First-principles data

Pt2 Zn1 Zr1 in P4/mmm | r2SCAN+SOC | heat of formation -0.75 eV/atom
Ba1 O6 Pd1 Pt2 in Cmmm, in the SrPdPt2O6 lattice | HSE (remark: doubtful) | calculated band gap 1.03 eV
Ag2InBSe4 in I-4 | GGA-PBEsol | wavenumber of the lowest-lying optical phonon at the Brillouin zone centre (negative if imaginary) 18.33 cm-1
Ag1 Cs1 K1 Sb1 in P21/m, biaxially strained by -3.6% in the (001) plane | BEEF-vdW | strain energy Es 5.215 meV atom⁻¹ | average in-plane normal stress (+ tensile, − compressive) -0.549 GPa